Simulation summary

the gas-phase dissociative electron attachment e⁻ + InMe2(StBu) → InMe2⁻ + StBu by PBE0-D3(BJ)//ωB97X-D3(BJ) (remark: not checked against measurements) -> thermochemical threshold energy at 0 K 1.98 eV
gas-phase dissociative electron attachment e⁻ + Hf(NEtMe)4 → Hf(NEtMe)3⁻ + NEtMe by PBE0-D3(BJ)//ωB97X-D3(BJ) (remark: not checked against measurements) -> thermochemical threshold energy at 0 K 3.90 eV
gas-phase dissociative ionization e⁻ + SnMe3(OMe) → SnMe3⁺ + OCH3 + 2 e⁻ by B2GP-PLYP-D3(BJ)//ωB97X-D3(BJ) (remark: not checked against measurements) -> thermochemical threshold energy at 0 K 9.82 eV
gas-phase dissociative electron attachment e⁻ + CuH(acac) → Cu(acac) + H⁻, acac: acetylacetonato by B2GP-PLYP-D3(BJ)//ωB97X-D3(BJ) (remark: not checked against measurements) -> thermochemical threshold energy at 0 K 0.68 eV
the gas-phase ion-pair formation e⁻ + SbS → Sb⁺ + S⁻ + e⁻ by CCSD(T)//ωB97X-D3(BJ) (remark: not checked against measurements; an atom's spin-orbit lowering may be too small) -> thermochemical threshold energy at 0 K 10.15 eV
gas-phase dissociative ionization e⁻ + Sn(dmamp) → Sn + dmamp⁺ (rearranged) + 2 e⁻, dmamp: 1-dimethylamino-2-methyl-2-propoxo by PBE0-D3(BJ)//ωB97X-D3(BJ) (remark: not checked against measurements; an atom's spin-orbit lowering may be too small) -> thermochemical threshold energy at 0 K 8.43 eV
the gas-phase ion-pair formation e⁻ + Ru(C2H4) → Ru⁻ + C2H4⁺ + e⁻ by r2SCAN-D4//ωB97X-D3(BJ) (remark: not checked against measurements; an atom's spin-orbit lowering may be too small) -> thermochemical threshold energy at 0 K 11.05 eV
gas-phase electron-impact dissociative ionization Cu(CO)2 + e⁻ → CO⁺ + Cu(CO) + 2e⁻ by r2SCAN-D4//ωB97X-D3(BJ) (remark: not checked against measurements) -> thermochemical threshold energy at 0 K 15.43 eV
the gas-phase dissociative ionization e⁻ + AsH(vinyl) → AsH + C2H3⁺ + 2 e⁻ by r2SCAN-D4//ωB97X-D3(BJ) (remark: not checked against measurements) -> thermochemical threshold energy at 0 K 11.69 eV
gas-phase dissociative ionization e⁻ + InMe2(NMe3) → InMe2⁺ + NMe3 + 2 e⁻ by B2GP-PLYP-D3(BJ)//ωB97X-D3(BJ) (remark: not checked against measurements) -> thermochemical threshold energy at 0 K 6.50 eV
gas-phase dissociative electron attachment e⁻ + ZnEt2(OMe2) → ZnEt(OMe2) + C2H5⁻ by B2GP-PLYP-D3(BJ)//ωB97X-D3(BJ) (remark: not checked against measurements) -> thermochemical threshold energy at 0 K 3.18 eV
gas-phase dissociative ionization e⁻ + Ga(vinyl) → Ga + C2H3⁺ + 2 e⁻ by r2SCAN-D4//ωB97X-D3(BJ) (remark: not checked against measurements) -> thermochemical threshold energy at 0 K 11.61 eV
gas-phase dissociative electron attachment e⁻ + MgCpBr → MgBr + Cp⁻ by ωB97M-V//ωB97X-D3(BJ) (remark: not checked against measurements) -> thermochemical threshold energy at 0 K 1.84 eV
gas-phase DEA reaction e⁻ + CoF → Co + F⁻ by PBE0-D3(BJ)//ωB97X-D3(BJ) (remark: not checked against measurements; a ground state's spin is unsure) -> thermochemical threshold energy at 0 K 1.31 eV
the gas-phase dissociative ionization e⁻ + ZrCl(OH) → ZrCl⁺ + OH + 2 e⁻ by r2SCAN-D4//ωB97X-D3(BJ) (remark: not checked against measurements; a ground state's spin is unsure) -> thermochemical threshold energy at 0 K 12.18 eV
electron-impact dissociative attachment of CF3OCF=CF2 gas producing CF2OCFCF2 + F⁻, parent molecule: perfluoro(methyl vinyl ether) by CCSD(T)//ωB97X-D3(BJ) (remark: not checked against measurements) -> thermochemical threshold energy at 0 K 2.12 eV